Computed values

| formula | space group | system | method | remark | total magnetization of the cell [μ_B] | largest local spin magnetic moment μ_spin [μ_B] |
|---|---|---|---|---|---|---|
| In2Al3P5 | Cm | neutral Al vacancy (site 1 of 2), 30-atom cell | PBEsol | doubtful: the moment doesn't fit the electron count, so bands are partly filled on this k-mesh | 0.883 | 0.119 |